Compound & Space group & Case & Theory & Remark & Result \\
\hline
MgTi5 & P-6m2 & at 15 GPa & PBEsol & - & lowest optical phonon at the zone centre (negative if imaginary) 39.13 cm⁻¹ \\
L12 Pt$_3$Pd & - & - & optB86b-vdW & - & lowest optical phonon at the zone centre (negative if imaginary) 122.8 cm⁻¹ \\
Sr$_3$TiAl$_2$O$_9$ & P$\bar{3}$m1 & -1% biaxial strain in the (0001) plane & MACE-MPA-0 (machine-learned potential) & - & lowest optical phonon at the zone centre (negative if imaginary) 108.0 cm⁻¹ \\
ScIrSi$_3$ & I4mm & on the lattice of YIrSi3 & PBEsol & - & lowest optical phonon at the zone centre (negative if imaginary) 68.69 cm⁻¹ \\
BaScAu$_2$Ga$_2$ & P$\bar{3}$m1 & - & PBEsol & - & lowest optical phonon at the zone centre (negative if imaginary) 57.35 cm⁻¹ \\
CuPtF$_6$ & R$\bar{3}$ & - & SevenNet-0 (machine-learned potential) & - & lowest optical phonon at the zone centre (negative if imaginary) 95.99 cm⁻¹ \\
V$_5$Ir & Cmmm & - & PBEsol & - & lowest optical phonon at the zone centre (negative if imaginary) 145.8 cm⁻¹; electron-phonon coupling constant λ 0.338; electrons' mean free path at 300 K 7.240 nm \\
Nb$_5$Si & Cmmm & on the lattice of Nb5Ga & r²SCAN & - & lowest optical phonon at the zone centre (negative if imaginary) 79.72 cm⁻¹ \\
Tl2O2ClI & Pmm2 & +1.2% biaxial strain in the (001) plane & rVV10 & - & lowest optical phonon at the zone centre (negative if imaginary) 25.80 cm⁻¹ \\
MgCd2BeS4 & Pm & - & r²SCAN & - & lowest optical phonon at the zone centre (negative if imaginary) 40.70 cm⁻¹; mean electronic relative permittivity 4.866; long-wavelength refractive index (mean over directions) 2.206 \\
TeOBr2 & Pca21 & - & HSE06+D3(BJ) & doubtful: it relaxed to a cell whose proportions differ from the given one's by over 8% & lowest optical phonon at the zone centre (negative if imaginary) 18.79 cm⁻¹ \\
Al$_3$P$_2$As & I$\bar{4}$m2 & +1.5% biaxial strain in the (001) plane & PET-OMat-S (machine-learned potential) & - & lowest optical phonon at the zone centre (negative if imaginary) 105.9 cm⁻¹; mean lattice thermal conductivity at 300 K 43.73 W/(m K); lattice thermal conductivity across the c axis at 300 K 50.77 W/(m K); mean lattice thermal conductivity at 300 K with a single isotope of each element 43.73 W/(m K) \\
Zr4CdGa & I422 & -2% uniaxial strain along [110] & PBEsol & - & lowest optical phonon at the zone centre (negative if imaginary) 81.34 cm⁻¹ \\
sodium manganese trichloride & R$\bar{3}$ & +3% biaxial strain in the (11-20) plane & HSE06 & - & lowest optical phonon at the zone centre (negative if imaginary) 80.51 cm⁻¹ \\
AgAlSO5 & C2/c & - & r²SCAN & - & lowest optical phonon at the zone centre (negative if imaginary) 26.29 cm⁻¹; mean electronic relative permittivity 3.149; long-wavelength refractive index (mean over directions) 1.775 \\
rubidium tetrafluoromanganate(II) & I4/mmm & - & HSE12 & not the ground state & lowest optical phonon at the zone centre (negative if imaginary) 68.49 cm⁻¹ \\
C54 TiSi2 & Fddd & -1.2% uniaxial strain along [100] & r²SCAN & - & lowest optical phonon at the zone centre (negative if imaginary) 197.6 cm⁻¹ \\
Li$_4$Sr$_3$SnPbN$_6$ & Cm & on the lattice of Li4Sr3SnGeN6 & r²SCAN & - & lowest optical phonon at the zone centre (negative if imaginary) 10.36 cm⁻¹; mean electronic relative permittivity 5.866; long-wavelength refractive index (mean over directions) 2.422 \\
4H-silicon carbide & - & +4.5% shear strain between [0001] and [1-100] & r²SCAN & - & lowest optical phonon at the zone centre (negative if imaginary) 198.3 cm⁻¹ \\
Hf2SnS2Se4 & P3m1 & - & r2SCAN+D3(BJ) & - & lowest optical phonon at the zone centre (negative if imaginary) 17.39 cm⁻¹ \\
Mg3ZnSi2O8 & Cm & - & r²SCAN & - & lowest optical phonon at the zone centre (negative if imaginary) 79.51 cm⁻¹ \\
HfVCSi & Pmn2$_1$ & - & PBEsol & - & lowest optical phonon at the zone centre (negative if imaginary) 91.54 cm⁻¹; electron-phonon coupling constant λ 0.880; electrons' mean free path at 300 K 1.777 nm \\
Au$_4$In$_7$Sb & P$\bar{4}$3m & - & r²SCAN & - & lowest optical phonon at the zone centre (negative if imaginary) 48.46 cm⁻¹ \\
ordered AlAs$_{0.75}$Sb$_{0.25}$ & Pmm2 & - & PET-OMAD-S (machine-learned potential) & - & lowest optical phonon at the zone centre (negative if imaginary) 66.10 cm⁻¹; mean lattice thermal conductivity at 300 K 34.57 W/(m K); mean lattice thermal conductivity at 300 K with a single isotope of each element 34.91 W/(m K) \\
RbAg$_2$CuS$_2$ & I4/mmm & - & r²SCAN & - & lowest optical phonon at the zone centre (negative if imaginary) -43.57 cm⁻¹ \\
Cd$_5$MgSSe$_5$ & R3 & - & r²SCAN & - & lowest optical phonon at the zone centre (negative if imaginary) 36.83 cm⁻¹ \\
Cd$_3$PbSe$_4$ & Pmmm & - & PBEsol & - & lowest optical phonon at the zone centre (negative if imaginary) 38.75 cm⁻¹ \\
lanthanum(III) selenide & R$\bar{3}$c & - & r²SCAN & - & lowest optical phonon at the zone centre (negative if imaginary) 51.85 cm⁻¹; mean lattice thermal conductivity at 300 K 2.109 W/(m K); lattice thermal conductivity across the c axis at 300 K 2.024 W/(m K); lattice thermal conductivity along the c axis at 300 K 2.280 W/(m K); mean lattice thermal conductivity at 300 K with a single isotope of each element 2.123 W/(m K) \\
NaLiSc$_2$Te$_4$ & I$\bar{4}$ & on the lattice of NaLiGa2Te4 & HSE06 & - & lowest optical phonon at the zone centre (negative if imaginary) 31.84 cm⁻¹ \\
iron monoboride & P$\bar{6}$m2 & +0.75% biaxial strain in the (11-20) plane & PBEsol & - & lowest optical phonon at the zone centre (negative if imaginary) 569.5 cm⁻¹ \\
Ti$_2$Hg & I4/mmm & - & rVV10 & - & lowest optical phonon at the zone centre (negative if imaginary) 88.96 cm⁻¹ \\
RbKZnO$_2$ & I4mm & - & LDA & - & lowest optical phonon at the zone centre (negative if imaginary) 68.92 cm⁻¹ \\